According to GGA-PBEsol, FeLi2P2S6 [P312] (under biaxial strain of +1.5% in the (0001) plane, other dimensions fixed) has a highest spin magnetic moment among all atomic sites of 3.237 μ_B, a strain energy per atom of 3.252 meV per atom and a mean in-plane stress (negative in compression) of 2.011 GPa.